First-principles data

formula  symmetry  case  theory  remark  result
Cs2TlAs  P21/m  Hg substituting for Tl, 12.5% Hg  DFT (PBEsol)  doubtful  net spin magnetic moment per cell 0.330 μ_B; maximum atom-resolved spin moment 0.005 μ_B
W4SiSe7  C2/m  middle pair  r2SCAN meta-GGA  doubtful: it includes the strain energy of another functional's geometry  E_int of the pair (< 0 for attraction) -0.316 eV